Within DFT-r2SCAN, V_C-Ge_Si in 4H-silicon carbide [P6_3mc] (4H polytype, charge 0, on the C site with 4 Si at 1.89 Å and the Si site with 4 C at 1.89 to 1.90 Å, atom: Si with 3 C at 1.87 to 1.99 Å, 1.9 Å from the defect) (remark: the vacancy's electrons may be shared out unevenly) is found to have a ground-state q_Bader(Si) of 1.99 e and a Δq_Bader(Si) relative to the pristine bulk of -0.77 e.